DFT results

theta-Al2O3 in C2/m, complex of a fluorine-for-oxygen substitution and a magnesium-for-aluminum substitution, lowest-energy structure taken separately for each charge by DD-r2SCAN (remark: the supercell may bias an open shell's anisotropy; not checked against measurements) -> lowest principal value of the elastic dipole tensor for q = +1, E_F = E_VBM (positive = expansive) 5.2 eV, P_2 (principal elastic dipole components ordered P_1 ≤ P_2 ≤ P_3, positive = expansive), q = +1, E_F = E_VBM 11.2 eV, highest elastic dipole principal value for the defect with charge +1, Fermi level at the top of the valence band (expansion positive) 11.7 eV